formula, symmetry, system, measured, functional, remark, result
Mn-Zn-Al compound Mn2ZnAl3, "Pmma, No. 51", -, -, DFT (r2SCAN), -, maximum on-site magnetic moment 3.22 μB; saturation magnetisation μ_0M_s 0.81 T; magnitude of the spin polarization at the Fermi level 31 %; FM stabilisation energy against the most favourable competing order 9 meV per magnetic atom
TiMo6Mn, R-3m, -, -, DFT (r2SCAN), -, atomic volume 15.2 Å³/atom
titanium tungsten nitride TiWN2, "P63/mmc, No. 194", (10-11) surface plane, -, DFT (r2SCAN), -, work function Φ 3.10 eV
lanthanum boride La3B2, "P-31m, No. 162", -, -, DFT (r2SCAN), the magnetic order is undecided, magnetic moment per atom 0.02 μB per atom
Cs3(AsF6)F, "P4/mbm, No. 127", -, -, r2SCAN+rVV10, -, crystallographic density D_x 4.63 g cm⁻³; formation energy ΔE_cp relative to the most competing phases 64 meV atom⁻¹; atomisation energy per atom 3.77 eV per atom
tin tungsten oxide SnWO5, "Pnna, No. 52", -, -, r2SCAN+rVV10, -, theoretical band gap 2.43 eV
bismuth trioxide, "R3, No. 146", -, -, DFT (r2SCAN), -, electronic contribution to the dielectric constant from r2SCAN 4.86
tantalum nickel platinum boride Ta4Ni3PtB4, "Pm, No. 6", "(101) surface plane, NSP calculation", -, DFT (r2SCAN), -, surface energy γ 3.36 J/m^2
alumotantite (aluminium tantalate), -, -, density 7.47 g/cm³ (alumotantite), DFT (r2SCAN), -, crystallographic density D_x 7.52 g cm⁻³; formation energy ΔE_cp relative to the most competing phases -27 meV atom⁻¹; atomisation energy per atom 7.03 eV per atom
Zn3N2, P63/mmc, no spin, -, DFT (r2SCAN), -, atomic volume 11.6 Å³/atom
platinum tin antimonide PtSnSb, "P213, No. 198", NSP calculation, -, r2SCAN+rVV10, -, crystallographic density D_x 10.52 g cm⁻³; atomisation energy per atom 4.55 eV per atom; electronic density of states at the Fermi level N(E_F) 0.636 per eV per atom
Li5AsO, Ama2, -, -, r2SCAN+rVV10, -, bulk modulus B 43 GPa
Sn2NbTe6, P-1, -, -, r2SCAN+rVV10, -, atomic volume 31.0 Å³/atom
lanthanum scandium indium nitride LaSc3InN5, "R3m, No. 160", -, -, DFT (r2SCAN), -, crystallographic density D_x 5.90 g cm⁻³; formation energy ΔE_cp relative to the most competing phases 153 meV atom⁻¹; atomisation energy per atom 5.72 eV per atom
Cs2SiAs2(010) surface, "Ibam, No. 72", -, -, DFT (r2SCAN), -, E_vac − E_VBM 2.06 eV
nickel zirconium selenide NiZrSe5, "C2/m, No. 12", -, -, r2SCAN+rVV10, -, ΔE_f -0.83 eV per atom